Computed values

With r2SCAN+U, we obtain for tetragonal Mg30ZnNiO32 in P4/mmm, tetragonal an EFG tensor eigenvalue Vzz for Zn of 0.55 ×10²¹ V/m², an EFG asymmetry parameter η at the Zn site of 0.00, a magnitude of CQ(Zn) of 1.63 MHz, a frequency of the uppermost Zn NQR line of 0.489 MHz, an EFG tensor eigenvalue Vzz for Ni of -0.64 ×10²¹ V/m² and an EFG asymmetry parameter η at the Ni site of 0.00.
With r2SCAN+U, we obtain for tetragonal CuTiF6 in I4/mmm, tetragonal an EFG tensor eigenvalue Vzz for Cu of 31.5 ×10²¹ V/m², an EFG asymmetry parameter η at the Cu site of 0.00, a magnitude of CQ(Cu) of 167 MHz, a frequency of the uppermost Cu NQR line of 83.7 MHz, an EFG tensor eigenvalue Vzz for Ti of 3.43 ×10²¹ V/m² and an EFG asymmetry parameter η at the Ti site of 0.00.
Calculations on rhombohedral MgMn2(BO3)2 in R-3, rhombohedral with r2SCAN+U yield an EFG tensor eigenvalue Vzz for Mg of -0.61 ×10²¹ V/m², an EFG asymmetry parameter η at the Mg site of 0.00, a magnitude of CQ(Mg) of 2.93 MHz, a frequency of the uppermost Mg NQR line of 0.880 MHz, an EFG tensor eigenvalue Vzz for Mn of 1.70 ×10²¹ V/m² and an EFG asymmetry parameter η at the Mn site of 0.00.
Calculations on monoclinic C12H14Cl4CuF2N2 in P2_1/c, monoclinic with r2SCAN+rVV10 yield an EFG tensor eigenvalue Vzz for N of 2.46 ×10²¹ V/m², an EFG asymmetry parameter η at the N site of 0.14, a magnitude of CQ(N) of 1.21 MHz, a frequency of the uppermost N NQR line of 0.954 MHz, an EFG tensor eigenvalue Vzz for Cu of -10.6 ×10²¹ V/m² and an EFG asymmetry parameter η at the Cu site of 0.06.